Calculated properties

NaSn2As2(11-20) surface (space group R-3m), 8.1 Å film by DFT-PBE => mean nearest-neighbor separation 2.747 Å, slab thickness between the outermost nuclei 6.555 Å, minimum interatomic distance 2.650 Å
In2PSb, slab model of the (11-20) surface, about 9 Å thick ({110} on the underlying cubic axes), with As for the outermost Sb by DFT-PBEsol => mean nearest-neighbor separation 2.590 Å, thickness between the outermost atoms 7.199 Å, d_NN between a substituted site and the rest of the film 2.632 Å
LiPdGa2(110) surface (space group Fm-3m), 6.6 Å film by DFT-PBE => mean nearest-neighbor separation 2.652 Å, slab thickness between the outermost nuclei 5.198 Å, minimum interatomic distance 2.604 Å
orthorhombic PdGe(001) surface, 9.3 Å film by DFT-PBEsol => mean nearest-neighbor separation 2.484 Å, slab thickness between the outermost nuclei 8.207 Å, minimum interatomic distance 2.472 Å
Hg2Zn3S4Se (space group Imm2), (010) surface, 5.9 Å film by DFT-PBEsol => mean nearest-neighbor separation 2.356 Å, slab thickness between the outermost nuclei 4.389 Å, minimum interatomic distance 2.276 Å
L12 LiAl3(311) surface, 12.1 Å film by DFT-PBE => mean nearest-neighbor separation 2.772 Å, slab thickness between the outermost nuclei 11.14 Å, minimum interatomic distance 2.698 Å
TiN(110) surface, 4.5 Å film by DFT-PBE => mean nearest-neighbor separation 2.061 Å, slab thickness between the outermost nuclei 2.956 Å, minimum interatomic distance 2.014 Å
TiO2, slab model of the (110) surface, about 8 Å thick, with S for the outermost O by DFT-PBEsol => mean nearest-neighbor separation 1.951 Å, thickness between the outermost atoms 8.012 Å, d_NN between a substituted site and the rest of the film 2.229 Å
Cd2ZnS2Se(010) surface (space group Imm2), 18.2 Å film by DFT-PBEsol => mean nearest-neighbor separation 2.397 Å, slab thickness between the outermost nuclei 16.33 Å, minimum interatomic distance 2.293 Å
Pb3SSeTe(110) surface (space group I4mm), 9.3 Å film by DFT-PBEsol => mean nearest-neighbor separation 2.881 Å, slab thickness between the outermost nuclei 6.373 Å, minimum interatomic distance 2.727 Å
AuGaAl (space group P4mm), (110) surface, 8.6 Å film by DFT-PBEsol => mean nearest-neighbor separation 2.602 Å, slab thickness between the outermost nuclei 6.807 Å, minimum interatomic distance 2.540 Å
In3PAsSb(010) surface (space group Cm), 4.4 Å film by DFT-PBEsol => mean nearest-neighbor separation 2.565 Å, slab thickness between the outermost nuclei 3.250 Å, minimum interatomic distance 2.488 Å